Computed values

the gadolinium tungsten boride GdWB4 in Pbam was studied in r2SCAN, where its ΔEf equals -0.60 eV atom⁻¹.